DFT results

| formula | symmetry | case | method | remark | result | lab value |
|---|---|---|---|---|---|---|
| orthorhombic NiSi (nickel monosilicide) | Pnma | (102) facet, outer planes as cut: Ni/Ni/Si/Ni at depths of 0.0/0.6/1.2/1.3 Å, axes: 5.2 × 3.4 × 5.6 Å | rev-vdW-DF2 | not checked against measurements | work function φ 4.39 eV | NiSi (Pnma): work function = 4.7 eV |
| gas-phase dissociative electron attachment e⁻ + IrCp(CO)(N2) → IrCp(N2)⁻ + CO | - | - | r²SCAN-D4//ωB97X-D3(BJ) | not checked against measurements | thermochemical onset at 0 K 1.62 eV | - |
| surface-chlorinated monoclinic HfO2(-111) (Cl coverage: 9.2 atoms/nm²) | - | reaction Hf(OCH3)3* + Cl* + CH3OH(g) → Hf(OCH3)4* + HCl(g) at a top Hf atom (originally bonded to 4 O and 3 Cl), 1.31 nm² supercell | RPBE//r²SCAN+rVV10 | not checked against measurements; a state may be metastable; includes the strain of a crowded layer; may include a rearrangement of the surface | energy change on ligand uptake 0.10 eV | - |
| Hf0.5Zr0.5O2 in the tetragonal P42/nmc structure with Ga replacing 12.5% of the cations, charge-balanced by vacancies on 3.12% of the O sites | - | in-plane cell vectors of the polar phase's (001) plane scaled by -2% biaxial strain, own orientation of lowest energy, one special quasi-random Hf14Zr14Ga4O62 cell | r²SCAN+rVV10 | this method missed its lab check; the tetragonal cell is distorted, and is tetragonal only on average | mean static dielectric constant at fixed strain 25.9; out-of-plane static permittivity at fixed strain, fourfold axis in plane 28.4; lowest principal clamped static permittivity ε^S 23.3; intermediate principal value of the clamped static dielectric tensor 25.6; largest principal static dielectric constant at fixed strain 28.9 | - |
| product complex of the gas-phase ligand exchange Cu(acac)2 + SiH2Cl2 → CuH(acac) + SiHCl2OC(CH3)(CHC(CH3)(O)) | - | doublet; acac: acetylacetonate | PW6B95-D3(BJ)//ωB97X-D3(BJ) | not checked against measurements | 298 K enthalpy referenced to the isolated reactants -4.5 kJ/mol | - |
| C54 titanium disilicide | - | C_i diffusion, path: the lowest for long-range travel along one line | RPBE | a rival form or path lies close; not checked against measurements | ΔP_min, lowest principal value of the transition-state elastic dipole tensor less the orientational average of the ground-state one (P > 0 for expansion) -10.8 eV; intermediate principal value of the saddle-point elastic dipole tensor relative to the orientation-averaged ground state (positive = expansive) 4.6 eV; largest principal value of the saddle-point elastic dipole tensor relative to the orientationally averaged ground-state dipole tensor (positive for lattice expansion) 16.3 eV | - |
| the gas-phase reaction InBr2 → InBr + Br | - | - | PBE0-D3(BJ) | - | interatomic distance from indium to the bromine atom of the leaving ligand in the reactant 2.501 Å; total Wiberg-Mayer bond order to the leaving ligand 1.01; compliance-based force constant of the bond that breaks 146 N/m; QTAIM charge of the leaving ligand in the reactant -0.49 e; electronic dissociation energy to unrelaxed fragments 166 kJ/mol | - |
| clean InP(110) | - | reaction Al(CH3)3(g) → Al(CH3)2* + CH3* (dissociative adsorption; Al(CH3)2 goes to the P atom and CH3 to the In atom) at two bonded surface atoms (bare In and bare P), 1.47 nm² cell | HSE06-D3(BJ)//r²SCAN+rVV10 | r2SCAN+rVV10 missed its lab check on barriers | forward barrier from the adsorbed state 0.41 eV; ETS relative to the separated reactants -1.15 eV; ΔE‡_rev 0.35 eV | - |